DFT results

crystal; space group; case; functional; remark; result
monoclinic HfO2; P21/c; Ba on Hf's site next to Ta on Hf's site, charge 0, spin 1/2, about C1 symmetry, nucleus: Hf with 7 O at 1.97 to 2.45 Å, 2.27 Å from the atom with the most spin; HSE06; "this charge is never the stable one; the isotropic part lacks core polarization"; "isotropic hyperfine coupling constant of ¹⁷⁷Hf -21.5 MHz; dipolar ¹⁷⁷Hf hyperfine coupling constant T (A∥ = a_iso + 2T) -0.59 MHz"
α-cristobalite SiO2(101) with 4.9 single silanols per nm²; -; "N atom (in C8H23N4Ta; bonded to 2 C and Ta) of the adsorbed product of the step O-Ta(NMe2)4* + H → O-Ta(NMe2)3(NMeCH2)* + H2 (earlier: Ta(NMe2)5 binds at O-H and loses NMe2 as HNMe2), coverage 0.61 per nm²"; r2SCAN+rVV10; the product may have lower forms; "shortest N–C bond 1.34 Å; maximum N–C bond length 1.46 Å; d_N-Ta 2.12 Å; perpendicular height above the outermost heavy atom of the adsorbate-free substrate 4.1 Å"